rhombohedral Ga2Al3Zn3 in R-3m by HSE06 hybrid DFT (remark: doubtful: it relaxed to a cell whose proportions differ from the given one's by over 8%) => theoretical band-gap energy 0.00 eV